First-principles data

Calculations on the H interstitial near the amorphous HfO$_2$/monolayer WSe$_2$ interface (0.3 Å into the monolayer WSe2 from interface 2, bonded to 1 O at charge +1, bonded to 1 Se at charge -1) with TASK (remark: one site in one model; shallow levels aren't counted; includes a wider rearrangement of the stack; the defect moves or rebonds away from this site; its depth differs with its charge) yield a stable charge across the gap of monolayer WSe2 of 1 e.